{"formula": "orthorhombic Pd₃Ni₄", "sg": "Imm2", "case": "spins ferromagnetic", "xc": "HSE06", "density of states within about 0.4 eV of the Fermi level [states/eV per atom]": 0.326, "spin polarisation near the Fermi level [%]": -37.83, "largest spin moment on one atom [μB]": 1.195}
{"formula": "hexagonal UFe₄B", "sg": "P6/mmm", "xc": "PBEsol+SOC", "remark": "doubtful", "density of states within about 0.4 eV of the Fermi level [states/eV per atom]": 1.413, "largest spin moment on one atom [μB]": 1.322, "largest orbital moment on one atom, in size [μB]": 0.786}
{"formula": "monoclinic W₄BC", "sg": "P2/c", "case": "-0.75% biaxial strain in the (100) plane", "xc": "r2SCAN", "density of states within about 0.4 eV of the Fermi level [states/eV per atom]": 0.418, "energy relative to the unstrained cell [meV/atom]": 2.464, "mean in-plane stress, positive in tension [GPa]": -3.924}
{"formula": "rhombohedral Nb₆Pt₇", "sg": "R3̄m", "xc": "optB88-vdW", "density of states within about 0.4 eV of the Fermi level [states/eV per atom]": 0.896}
{"formula": "orthorhombic LuAu₂", "sg": "Cmmm", "case": "on the lattice of UAu2", "xc": "rev-vdW-DF2", "density of states within about 0.4 eV of the Fermi level [states/eV per atom]": 0.620}
{"formula": "trigonal Hf₄ZrS₉Te", "sg": "P3m1", "case": "+0.5% biaxial strain in the (0001) plane", "xc": "rev-vdW-DF2", "density of states within about 0.4 eV of the Fermi level [states/eV per atom]": 0.190, "energy relative to the unstrained cell [meV/atom]": 0.532, "mean in-plane stress, positive in tension [GPa]": 0.725}
{"formula": "Pd20AgAu3", "sg": "I4/mmm", "case": "+2.4% uniaxial strain along [110], other dimensions held", "xc": "r2SCAN", "density of states within about 0.4 eV of the Fermi level [states/eV per atom]": 1.423, "energy relative to the unstrained cell [meV/atom]": 5.382, "uniaxial stress, positive in tension [GPa]": 4.466}
{"formula": "AgAuCu3In", "sg": "P3m1", "xc": "OFR2", "density of states within about 0.4 eV of the Fermi level [states/eV per atom]": 0.299}
{"formula": "rhombohedral CoAl₆", "sg": "R3̄m", "case": "spins alternating (0001) planes", "xc": "r2SCAN", "density of states within about 0.4 eV of the Fermi level [states/eV per atom]": 0.420, "largest spin moment on one atom [μB]": 0.955}
{"formula": "Ni5Al6", "sg": "Immm", "xc": "LDA", "remark": "doubtful: the average over energy may be far from the value at the Fermi level itself, and can even change the other way", "density of states within about 0.4 eV of the Fermi level [states/eV per atom]": 0.389}
{"formula": "Sc2IrNi2Pt", "sg": "C2/c", "case": "+2.25% shear strain between [001] and [010]", "xc": "HISS", "density of states within about 0.4 eV of the Fermi level [states/eV per atom]": 0.547, "energy relative to the unstrained cell [meV/atom]": 1.813, "shear stress [GPa]": 1.703}
{"formula": "cubic Co₂AlSi", "sg": "Fm3̄m", "case": "no spin", "xc": "WC", "density of states within about 0.4 eV of the Fermi level [states/eV per atom]": 0.762}
{"formula": "rhombohedral Y₂Cr₃Al", "sg": "R3̄m", "xc": "PBEsol", "density of states within about 0.4 eV of the Fermi level [states/eV per atom]": 1.368}
{"formula": "Ni8PdAu3", "sg": "P-6m2", "xc": "LAK", "density of states within about 0.4 eV of the Fermi level [states/eV per atom]": 0.968, "spin polarisation near the Fermi level [%]": -70.74, "largest spin moment on one atom [μB]": 1.035}
{"formula": "orthorhombic Cd₄Sn₄Se₇Te", "sg": "Pmm2", "case": "on the lattice of Cd4Zn4Se7Te", "xc": "LDA", "density of states within about 0.4 eV of the Fermi level [states/eV per atom]": 0.298}
{"formula": "tetragonal In₉SnBi₂", "sg": "P4/mmm", "case": "+1% biaxial strain in the (001) plane, other dimensions held", "xc": "r²SCAN-L", "density of states within about 0.4 eV of the Fermi level [states/eV per atom]": 0.515}